Calculated properties

When gaseous SeMe(SMe) (name: (methanethiolato)(methyl)selenium) is calculated with ωB97M-V//ωB97X-D3(BJ), the change in the cation's energy on relaxing from the neutral's geometry is -0.74 eV.

We ran rev-vdW-DF2 on CH3CH2CHC* on Si-terminated Mo3Si(110) and found that its shortest bond from adsorbate C to surface Si is 1.86 Å, its shortest bond from adsorbate C to surface Mo is 2.15 Å and its longest C-C bond length within the adsorbate is 1.53 Å.

When the (N_{O} + V_{Al}) complex in sapphire (alumina) (charge -1, spin 1/2, about C1 symmetry, nucleus: O with 4 Al at 1.87 to 1.97 Å, 2.78 Å from the atom with the most spin) is calculated with PBEsol on HSE06 geometries, the isotropic ¹⁷O hyperfine coupling a is -7.36 MHz, the axial ¹⁷O hyperfine coupling b (A∥ = a + 2b) is -3.68 MHz, the quadrupole coupling eQVzz/h of ¹⁷O is 2.23 MHz and the net spin on the atom (in its Voronoi cell) is 0.021 electrons.

We ran LAK on r2SCAN geometries on an O atom (bonded to 1 In and 2 Ga; 3.47 Å from the defect) at interstitial H (charge -1; as H on metal; nearest metals In at 1.8 Å, Zn at 2.0 Å, Zn at 2.5 Å, Ga at 3.2 Å and Zn at 3.2 Å) in amorphous InGaZnO4 (cooled at 270 K/ps) (remark: such values missed their lab check; a learned potential made the glass; usually not the lowest form at this charge; includes a lasting rearrangement of the glass; the sign means little, as η is near 1) and found that its quadrupole coupling C_Q of ¹⁷O is -4.16 MHz.

When an O atom (bonded to 2 In and 1 Ga; 2.54 Å from the defect) at interstitial H (charge -1; as a hydroxyl; nearest metals Ga at 2.5 Å, In at 2.6 Å, In at 2.7 Å, Ga at 2.8 Å and In at 3.1 Å) in amorphous multicomponent oxide with In, Ga and Zn cations in a mole ratio of 4:1:1 is calculated with HSE06 on r2SCAN geometries (remark: such values missed their lab check; a learned potential made the glass; metals trap two of the electrons, and in HSE06 such forms are almost never as stable as charge +1; includes a lasting rearrangement of the glass), the quadrupole coupling C_Q of ¹⁷O is 5.76 MHz.

When ZrO2:(Sc,Ta) in the polar Pca2₁ phase, on 3.12% and 3.12% of cation sites respectively (fully relaxed, one Zr30ScTaO64 SQS, uniform shift-across (SA) switching path through Pbcm, O passing through the cation planes) is calculated with DFT (LDA) (remark: the same calculation in r2SCAN+rVV10 missed its lab check; real films switch at far lower fields), the intrinsic coercive field from the path's steepest slope (forward) is 14.4 MV/cm and the intrinsic coercive field from the path's steepest slope (backward) is 14.4 MV/cm.

When Mg in place of Al paired with Hf in place of Al at the 180° domain wall on (21-30) in wurtzite AlN (an IDB* with a kink every 2½ cells, whose step moves those kinks, charge 0, defect at (0.333, 0.667, 0) and (-0.333, 0.333, -0.5) of the non-polar parent's cell, one defect per 82 Å² of wall) is calculated with r2SCAN+rVV10 (remark: not checked against measurements), the highest overall climb for the wall to pass the defect (easier direction) is 1.119 eV, the highest overall climb for the wall to pass the defect (harder direction) is 1.234 eV and the barrier for the same area of wall without the defect is 1.025 eV.

When Ta4N5 [I4/m] is calculated with rev-vdW-DF2 (remark: not checked against measurements), the harmonic enthalpy of formation at 298 K (from solid Ta and N2 gas at 1 bar) is -1.235 eV/atom.

When the aqueous reaction SiF(SiH3)3 + NH3 → HF + Si(NH2)(SiH3)3 (undissociated molecules at 1 mol/L in pure water, no explicit solvent) is calculated with PBE0-D3(BJ)/SMD//B3LYP-D4 (remark: checked against only a few measurements; the continuum hydrates HF too weakly), the Gibbs energy of reaction at 25 °C is 60.1 kJ/mol.

When the gas-phase dissociative ionization e⁻ + BH(OEt) → B(OEt) + H⁺ + 2 e⁻ is calculated with B2GP-PLYP-D3(BJ)//ωB97X-D3(BJ) (remark: not checked against measurements), the thermochemical threshold energy at 0 K is 15.97 eV.

We ran rev-vdW-DF2//r2SCAN+rVV10 on the reaction O-H* + MoF6 → O-MoF5* + HF (with that O pulled off the surface in the product's settled form) on amorphous TiO2 with 4.1×10¹⁴ OH/cm² (simulation cell cross-section 1.46 nm²) (remark: r2SCAN+rVV10 missed its lab check on barriers; a higher saddle may lie on the way; an unconfirmed saddle; one patch of a glass that a learned potential made) and found that its activation barrier (from the adsorbed state) is 0.60 eV and its transition-state energy (relative to the separated reactants) is -0.02 eV.

We ran r2SCAN on r2SCAN+rVV10 geometries on the reaction B-O + HF → B-F + H-O of one molecule with one B-O bond in borosilicate glass with four B to 15 Si (modelled as Si30B8O72) (at one 1.38 Å bond picked for a low product, with the attacked B bonded to 3 O, and the leaving O to 2 B at an angle of 130° to the bond) (remark: the same calculation in r2SCAN+rVV10 missed its lab check on reaction energies; the glass is a bond-switching model) and found that its reaction energy (from the free gas and the empty glass, negative if favourable) is -0.91 eV.

When a full inhibitor layer of butanethiol (bound by BuSH + OH* → C4H9S* + H2O) on ZnO(0001) (wurtzite, hydroxylated, bridging OH 5.6/nm²) (lateral cell area 1.44 nm², 5.5 molecules per square nanometre) is calculated with optB88-vdW//r2SCAN+rVV10 (remark: r2SCAN+rVV10 missed its lab check on layers' densities and losses), the mean reaction energy per molecule is -0.96 eV and the reaction energy of putting back the most weakly held molecule is -1.02 eV.

We ran a collision-limit estimate on PBE0-D3(BJ) with Lindemann falloff on the gas-phase reaction WOBr4 → WOBr3 + Br (remark: not checked against measurements) and found that its log10 of an upper bound on the rate constant in s⁻¹ (300 °C, in 100 Pa of N2) is -2.6.

We ran transition-state theory on PBE0-D3(BJ) on the gas-phase reaction SiMe3(OiPr) → SiHMe3 + Me2CO (remark: not checked against measurements) and found that its log10 of the high-pressure rate constant in s⁻¹ (200 °C) is -18.3, its log10 of the high-pressure rate constant in s⁻¹ (300 °C) is -12.8 and its log10 of the high-pressure rate constant in s⁻¹ (400 °C) is -8.9.

We ran RPBE//rev-vdW-DF2 on CH3OH* → CH2OH* + H* on Ru(0001) (remark: not checked against measurements) and found that its reaction energy (each species adsorbed separately) is 0.07 eV.

We ran ωB97M-V without VV10//ωB97X-D3(BJ) on gaseous GaF2(NH2) (name: amidodifluorogallium) (remark: not checked against measurements) and found that its mean static electronic polarizability is 5.12 Å³.

We ran DFT (r2SCAN) on an O atom (bonded to 2 In and 2 Ga; to 1 In and 2 Ga without the defect; 3.84 Å from the defect) at interstitial H (charge -1; as a hydroxyl; nearest metals In at 2.5 Å, In at 2.7 Å, Zn at 2.8 Å, Zn at 2.8 Å and In at 2.9 Å) in amorphous multicomponent oxide with In, Ga and Zn cations in a mole ratio of 2:1:1 (remark: not checked against measurements; a learned potential made the glass; the structure isn't a minimum in HSE06; metals trap two of the electrons, and in HSE06 such forms are almost never as stable as charge +1; includes a lasting rearrangement of the glass; without the cell's charged background, about 0.2 eV higher per unit of positive charge; with the core hole its sign may differ) and found that its initial-state O 1s binding-energy shift (relative to its element's mean in the defect-free film) is -0.12 eV and its initial-state O 1s binding-energy shift (relative to the same atom without the defect) is 0.15 eV.

When the (Sn_{Hf} + N_{i}) complex in monoclinic hafnium oxide [P2_1/c] (charge +3, C1 symmetry, local vibrational mode: the highest of 2) is calculated with DFT (r2SCAN) (remark: the structure may be metastable in r2SCAN), the share of the mode's kinetic energy (on the defect's N) is 0.72, the share of the mode's kinetic energy (on an O 1.39 Å from the defect's N) is 0.12, the share of the mode's kinetic energy (on an O 1.43 Å from the defect's N, the higher in share of 2 such) is 0.08 and the share of the mode's kinetic energy (on an O 1.43 Å from the defect's N, the lower in share of 2 such) is 0.07.

We ran r2SCAN-D4/SMD//B3LYP-D4 on HO2⁻-mediated Ge–Ge bond oxidation of the Ge model cluster GeF3–GeH3 in water (stepwise oxidation mechanism, 3 additional explicit waters, etchant concentration 1 mol/L) (remark: this method missed its lab check; ωB97M-V's barriers for Ge and SiGe are far above those from measured etch rates) and found that its Gibbs energy barrier at 25 °C (largest rise from the reactants or any minimum reached first) is 80.9 kJ/mol and its log10 of the Eyring rate per bond in s⁻¹ (25 °C, 1 mol/L of etchant) is -1.4.

We ran r2SCAN+rVV10 on polar orthorhombic (Pca21) ZrO2 with La on 3.12% of the cation sites and F on 1.56% of the anion sites (stress-free, one quasi-random Zr31LaO63F cell, uniform polarization reversal with the polar and spacer layers swapping roles) and found that its mean travel of the anions relative to the cations is 0.566 Å and its effective charge of an anion over its travel is -1.95 e.

We ran HSE06 on r2SCAN geometries on an H atom (of a hydroxyl; nearest O at 0.971 and 2.51 Å; its O has In at 2.17 Å (which has 5 O), In at 2.20 Å (6 O), In at 2.31 Å (6 O)) at interstitial H (charge -1; as a hydroxyl; nearest metals In at 2.5 Å, In at 2.6 Å, In at 2.8 Å, In at 2.8 Å and Zn at 3.4 Å) in amorphous multicomponent oxide with In, Ga and Zn cations in a mole ratio of 10:1:1 (remark: such values missed their lab check, which had only other elements; a learned potential made the glass; it may ionize in a larger cell; metals trap two of the electrons, and in HSE06 such forms are almost never as stable as charge +1) and found that its quadrupole coupling C_Q of ²H is 0.287 MHz and its field-gradient asymmetry η is 0.01.

When the etch step (*Si)2Ge(OH)2 + H2O(g) → (*Si)Ge(OH)3 + *SiH (H2O breaking the Ge-Si back bond; once the site has reacted with 1 H2O) on (2×1)-reconstructed Si0.5Ge0.5(100) surface with each dimer atom terminated by one hydrogen atom (at the germanium atom that originally has 1.79 and 1.80 Å Ge-O bonds and 2.40 and 2.41 Å Ge-Si bonds, losing the 2.41 Å bond, 1.22 nm² per cell) is calculated with transition-state theory on HSE06-D3(BJ)//r2SCAN+rVV10 with a ωB97M-V cluster correction (remark: r2SCAN+rVV10 missed its lab check on barriers; one random arrangement of the alloy), the log10 of the rate of crossing the barrier in s⁻¹ (from the gas at 1 Torr, per free site, 25 °C) is -20.6, the log10 of the rate of crossing the barrier in s⁻¹ (from the gas at 1 Torr, per free site, 250 °C) is -11.1, the log10 of the rate of crossing the barrier in s⁻¹ (from the gas at 1 Torr, per free site, 600 °C) is -5.9, the log10 of the rate constant of crossing the barrier in s⁻¹ (from the adsorbed state, 25 °C) is -16.7, the log10 of the rate constant of crossing the barrier in s⁻¹ (from the adsorbed state, 250 °C) is -4.3 and the log10 of the rate constant of crossing the barrier in s⁻¹ (from the adsorbed state, 600 °C) is 2.2.

We ran ωB97M-V/SMD//B3LYP-D4 with no outer waters on the reaction [Au(H2O)4]³⁺ + C2H8N2 ⇌ [Au(C2H8N2)(H2O)2]³⁺ + 2 H2O in aqueous solution (ligand, in any protonation state: ethylenediamine) (remark: this method missed its lab check; the method's mean absolute error on like measurements is 8.1 log units) and found that its log10 of the binding constant at 25 °C is 47.8 and its standard Gibbs energy of reaction at 25 °C is -272.8 kJ/mol.

We ran DFT (LDA) on rock-salt MgO with 2 Be for Mg in 16 formula units (one quasi-random cell, (111) film at +2% biaxial strain, space group P1, pseudocubic axes a ≤ b ≤ c, single domain at 0 K and fixed strain) (remark: the same calculation in r2SCAN+rVV10 missed its lab check; r2SCAN+rVV10 misses the rise in permittivity seen in real (Be,Mg)O films) and found that its lowest principal static permittivity is 9.76, its middle principal static permittivity is 10.3 and its highest principal static permittivity is 10.9.

When one K atom on suspended single-layer 1H-MoSe2 with two adjacent Se2 double vacancies, each an empty column is calculated with r2SCAN+rVV10 (remark: not checked against measurements), the barrier to pass through the sheet from where it lands is 1.78 eV.

We ran LAK on r2SCAN geometries on an O atom (bonded to 1 In, 1 Ga and 2 Zn at 1.90 to 2.11 Å) in amorphous multicomponent oxide with In, Ga and Zn cations in a mole ratio of 2:1:2 (defect-free, melt-quenched sample 1) (remark: such values missed their lab check; a learned potential made the glass) and found that its quadrupole coupling C_Q of ¹⁷O is 1.33 MHz.

We ran RPBE on pseudomorphic Ni on Al(110) (remark: the same calculation in r2SCAN+rVV10 missed its lab check on wetting; two layers have merged into one denser, buckled layer; includes a change of the substrate itself; a form with a torn or sheared substrate is lower) and found that its energy per atom to add monolayer 3 from the unstrained bulk metal is -0.27 eV and its energy to add 3 monolayers together from the unstrained bulk metal, per cell with one atom in each is -0.23 eV.

When the reaction CH2CO* → CHCO* + H* on Pt(111) is calculated with RPBE//rev-vdW-DF2, the activation barrier from the adsorbed reactant is 0.85 eV and the energy of the transition state relative to the gas-phase reactant is -0.24 eV.

When amorphous indium zinc oxide (5:1 In:Zn) with one O replaced by F (n-type limit (E_F at the CBM), references ½F2 and ½O2) is calculated with HSE06 (relaxed in HSE06) (remark: a learned potential made the glass; not checked against measurements; some sites trap no further electrons), the standard deviation over sites of the formation energy (charge +1) is 0.24 eV.

We ran HISS on interstitial H near the interface of amorphous Al2O3 on amorphous InGa3Zn2O8 (2.4 Å into the amorphous Al2O3 from interface 2, bonded to 1 O at charge +1, bonded to 2 Al at charge -1) (remark: one site in one model; the same calculation in HSE06 missed its lab check) and found that its effective correlation energy U (charge 0) is -3.72 eV.

We ran transition-state theory on r2SCAN+rVV10 on H2 adsorbed on amorphous MoO3 with 4.1 OH per nm² (a model of molybdenum's native oxide), carrying the product of O-H* + MoO2Cl2 → O-MoO2Cl* + HCl (simulation cell cross-section 1.46 nm²) (remark: not checked against measurements; one patch of a glass that a learned potential made; the precursor's own reaction is doubtful) and found that its log10 of the prefactor of molecular desorption in s⁻¹ (250 °C) is 11.6, its log10 of the rate constant of molecular desorption in s⁻¹ (150 °C) is 12.2, its log10 of the rate constant of molecular desorption in s⁻¹ (250 °C) is 12.1, its log10 of the rate constant of molecular desorption in s⁻¹ (350 °C) is 12.0 and its log10 of the rate constant of molecular desorption in s⁻¹ (450 °C) is 11.9.